Computed values

## aeschynite-type YCrWO₆
r²SCAN+U results
mean Bader charge (Y): 2.29 e
mean Bader charge (Cr): 1.92 e
mean Bader charge (W): 3.20 e
mean Bader charge (O): -1.23 e

## B₄O₅F₂ in No. 12
r²SCAN+rVV10 results
mean Bader charge (B): 2.46 e
mean Bader charge (O): -1.63 e
mean Bader charge (F): -0.86 e